DFT results

When LaMgZnNbN4 in P31 is calculated with hybrid DFT (HSE06), the theoretical band gap is 3.10 eV. We ran DFT (r2SCAN) on Ca2MgIrO6 in P21/c and found that its theoretical band gap is 0.50 eV. We ran rev-vdW-DF2 on Bi2O2(C2O4) in I-42m and found that its theoretical band gap is 2.37 eV. We ran r²SCAN+rVV10 on Ga3GeSbAs2 in Pmn2_1 and found that its theoretical band gap is 0.14 eV. When Mo2GeAs in P-6m2 is calculated with DFT (r2SCAN), the theoretical band gap is 0.00 eV. We ran hybrid DFT (HSE06) on Ba3P2S8 in P2_1/c and found that its theoretical band gap is 3.22 eV. We ran DFT (r2SCAN) on Dy2O2Se in P-3m1 (remark: 4f levels left out) and found that its theoretical band gap is 2.52 eV. When AuGaTe2 in I-42d is calculated with HSE06+D3, the theoretical band gap is 0.46 eV.